DFT results

With r2SCAN+D3(BJ)-ATM, we obtain for orthorhombic PdYAs (space group Pnma) a formation energy per atom of -1.35 eV/atom.
Calculations on a neutral vacancy on the Nb sublattice (VNb) (site 2 of 5) in tetragonal PtFeNb14 (space group P4/mmm) (32-atom cell) with DFT (r2SCAN) yield a DOS near EF (about ±0.4 eV) of 0.900 states/eV per atom, a degree of spin polarisation around EF of -1.45 %, a net spin magnetic moment per cell of 3.588 Bohr magnetons and a largest single-site spin moment (m_max) of 2.589 Bohr magnetons.
With DFT-LDA, we obtain for orthorhombic Au2CuAg5 (space group Pmm2) (remark: doubtful: it includes the strain energy of another functional's geometry) a formation energy per atom of 0.03 eV/atom.
Calculations on the (010) surface of Rb4Hg2O (space group C2/m) (10.7 Å film) with MACE-MPA-0 (machine-learned potential) yield a surface energy of 0.10 J m⁻².